{"formula": "trigonal CoInNi", "sg": "P3m1, #156", "xc": "SevenNet-0 (machine-learned potential)", "formation energy from the elements [eV atom⁻¹]": 0.11}
{"formula": "GaTiO3", "sg": "Pm-3m", "xc": "DFT-LDA", "near-Fermi-level density of states (DOS, window half-width ≈ 0.2 eV) [states/eV per atom]": 0.389}
{"formula": "trigonal LaLuO3", "sg": "P3m1, #156", "xc": "MACE-MPA-0 (machine-learned potential)", "volume per atom [Å³ per atom]": 14.6}
{"formula": "monoclinic AlO4Ta", "sg": "Pc, #7", "case": "lattice fixed to that of ScTaO4", "xc": "DFT-LDA", "remark": "without LO-TO splitting", "ω_max(Γ) [1/cm]": 751}
{"formula": "tetragonal BiOCl", "sg": "P4/nmm", "xc": "PBE+D3(BJ)", "static dielectric constant": 40.0}
{"formula": "cubic CsCdCl3", "sg": "Pm-3m", "xc": "DFT (PBEsol)", "Hill shear modulus [GPa]": 16.42, "Hill Young's modulus EH [GPa]": 42.78, "elastic constant C11 [GPa]": 64.85, "elastic constant C12 [GPa]": 21.72, "elastic constant C44 [GPa]": 13.67}
{"formula": "monoclinic Al3Ga3In2N8", "sg": "Pm, #6", "case": "under biaxial strain of -1.5% in the (001) plane, other dimensions fixed", "xc": "HSE06@PBE", "calculated band gap [eV]": 2.29}
{"formula": "Hf2NbO6", "sg": "P-3m1", "xc": "DFT (PBEsol)", "volume per atom [Å³ per atom]": 10.4}
{"formula": "rhombohedral GeMg2O6Ti", "sg": "R3, #146", "xc": "B3LYP+D3(BJ)", "calculated band gap [eV]": 5.11}
{"formula": "trigonal MoSSe3W", "sg": "P3m1, #156", "case": "-0.75% biaxial strain parallel to (0001)", "xc": "PBE+D3(BJ)", "lattice constant a [Å]": 3.221, "c-axis length [Å]": 12.64, "density [g/cm^3]": 8.025, "average nearest-neighbor distance [Å]": 2.485, "shortest bond length from W to its first coordination sphere [Å]": 2.414, "longest W bond length in the first coordination shell [Å]": 2.533}
{"formula": "tetragonal NNbTa", "sg": "P4/nmm, #129", "case": "uniaxial strain ∥ [110]: +0.8%", "xc": "SevenNet-0 (machine-learned potential)", "volume per atom [Å³ per atom]": 13.4}
{"formula": "orthorhombic LiNbO7Se2", "sg": "Cmcm, #63", "xc": "DFT (r2SCAN)", "remark": "doubtful: it includes the strain energy of another functional's geometry", "formation energy from the elements [eV atom⁻¹]": -1.67}
{"formula": "RuGe", "sg": "Pm-3m", "case": "-2.4% uniaxial strain along [001]", "xc": "PET-OMat-S (machine-learned potential)", "E(ε) − E(0) [meV/atom]": 8.621, "applied uniaxial stress (σ > 0 for tension) [GPa]": -8.467}
{"formula": "tetragonal Cr2O4Zn", "sg": "I41/amd, #141", "xc": "LDA+U", "directional harmonic mean hole mass ⟨1/mh*⟩⁻¹ [m_e]": 2.013, "largest single-site spin moment (m_max) [μB]": 2.438}
{"formula": "tetragonal Co2FeNi", "sg": "P4/mmm, #123", "xc": "EAM (force field)", "volume per atom [Å³ per atom]": 11.2}
{"formula": "orthorhombic Ge6NbTi2", "sg": "C222, #21", "xc": "PET-OMat-S (machine-learned potential)", "remark": "without LO-TO splitting", "ω_max(Γ) [1/cm]": 273}
{"formula": "GeS", "case": "sheet", "xc": "HSE06@PBE", "E_vac − E_CBM [eV]": 3.12}
{"formula": "Ge4Si3", "sg": "R3m", "case": "-3.6% biaxial strain in the (0001) plane", "xc": "DFT (PBEsol)", "calculated band gap [eV]": 0.00}
{"formula": "monoclinic Al2GaIn3N6", "sg": "Cm, #8", "case": "+1.2% biaxial strain parallel to (001)", "xc": "DFT (r2SCAN)", "electron effective mass m* [m_e]": 0.16}
{"formula": "Li2FeO2", "sg": "P-3m1", "case": "on the lattice of Li2MnO2", "xc": "DFT (PBEsol)", "average nearest-neighbor distance [Å]": 1.989, "average of the 6 shortest interatomic distances from the Fe site [Å]": 2.214}
{"formula": "hexagonal AgAu2Sb", "sg": "P-6m2, #187", "xc": "PET-OMat-S (machine-learned potential)", "Hill shear modulus [GPa]": 10.79, "Hill Young's modulus EH [GPa]": 31.06, "elastic constant C11 [GPa]": 88.75, "elastic constant C12 [GPa]": 84.27, "elastic constant C13 [GPa]": 70.30, "elastic constant C33 [GPa]": 141.4}
{"formula": "rhombohedral Ga2NP", "sg": "R3m, #160", "case": "at a pressure of 3 GPa", "xc": "PET-MAD-S 1.6 (machine-learned potential)", "volume per atom [Å³ per atom]": 15.2}
{"formula": "NiSe", "case": "sheet, +2% biaxial strain in its plane", "xc": "DFT-LDA", "near-Fermi-level density of states (DOS, window half-width ≈ 0.2 eV) [states/eV per atom]": 1.818, "E(ε) − E(0) [meV/atom]": 3.667, "mean in-plane stress (σxx + σyy)/2 (negative in compression) [N/m]": 0.505}
{"formula": "trigonal Cr2K2O7Pb2", "sg": "P-3, #147", "xc": "PBE+U", "lattice constant a [Å]": 5.901, "c-axis length [Å]": 8.137}
{"formula": "rhombohedral As5Ga3In4P2", "sg": "R3m, #160", "xc": "MACE-MPA-0 (machine-learned potential)", "lowest Γ-point phonon frequency excluding acoustic modes (imaginary reported as negative) [1/cm]": 26.61}
{"formula": "AlB2-type B2Ti", "xc": "DFT (PBE)", "near-Fermi-level density of states (DOS, window half-width ≈ 0.2 eV) [states/eV per atom]": 0.127}
{"formula": "rhombohedral CaMn4O8", "sg": "R-3m, #166", "case": "+0.5% biaxial strain parallel to (0001)", "xc": "DFT (PBEsol)", "(0001) out-of-plane strain [%]": -0.348}
{"formula": "monoclinic Pt2S7SeSn2", "sg": "Cm, #8", "xc": "rSCAN", "remark": "doubtful: it includes the strain energy of another functional's geometry", "formation energy from the elements [eV atom⁻¹]": -0.48}
{"formula": "hexagonal BrK3Mo2O7", "sg": "P63/mmc, #194", "xc": "TPSS", "remark": "doubtful: it includes the strain energy of another functional's geometry", "formation energy from the elements [eV atom⁻¹]": -1.99}
{"formula": "TiAg", "sg": "Pm-3m", "xc": "DFT (PBE)", "elastic constant C12 [GPa]": 103.2, "elastic constant C44 [GPa]": 65.22, "largest single-site spin moment (m_max) [μB]": 0.744, "Poisson's ratio (Hill)": 0.368}
{"formula": "orthorhombic GeLi4OS3", "sg": "Cmc21, #36", "xc": "DFT (PBE)", "calculated band gap [eV]": 1.85}
{"formula": "beta-N4Si3", "sg": "P63/m, #176", "case": "under biaxial strain of +1% in the (0001) plane, other dimensions fixed", "xc": "HSE06@PBE", "calculated band gap [eV]": 5.87, "experimental value": "unstrained N4Si3 (amorphous): band gap 5.0 eV (approximate value)"}